Simulation summary

[r²SCAN] SrPd4Si (Pmma): colour CIELAB (L*) = 80, colour CIELAB (a*) = -1, colour CIELAB (b*) = 5, colour CIELAB (C*) = 5
[r2SCAN+rVV10] Tl2GeS3 (P-1, no. 2): elastic constant (C44) = 13.1 GPa, elastic constant (C55) = 8.2 GPa, elastic constant (C66) = 3.1 GPa, elastic constant (C14) = -1.2 GPa, elastic constant (C15) = 1.3 GPa, elastic constant (C16) = 0.5 GPa
[r²SCAN] ZrTi3C2Sb2 (P3m1, no. 156): elastic constant (C11) = 189 GPa, elastic constant (C12) = 144 GPa, elastic constant (C13) = 98.7 GPa, elastic constant (C33) = 238 GPa, elastic constant (C44) = 101 GPa, elastic constant (C14) = -3.9 GPa
[r²SCAN] Gd2Mo2C3 (C2/m, no. 12): interband ε2 (3 eV) = 9.8, interband ε2 (5 eV) = 10
[r²SCAN] Ti3AuCN (P-3m1, no. 164): unscreened plasma energy of free electrons = 2.13 eV, least unscreened plasma energy over polarisations = 1.74 eV, lowest plasmon = 12.15 eV, plasmonic quality −ε1/ε2 at 633 nm = 0.10, sunlight absorbed by an opaque piece = 40 %, daylight through a 10 nm film = 25 %
[r2SCAN+U] CaZnMn(AsO4)2(OH)·H2O (P1, no. 1): largest spin moment within a sphere = 3.34 μB
[r²SCAN] NiAuIn2 (P-3m1, no. 164): theoretical band gap with spin-orbit coupling = 0.00 eV
[r²SCAN] Co3Ga16 (Ccce, no. 68): states at the Fermi level per eV per atom of its element (Co 3d) = 0.37, states at the Fermi level per eV per atom of its element (Ga 4s) = 0.061, states at the Fermi level per eV per atom of its element (Ga 4p) = 0.11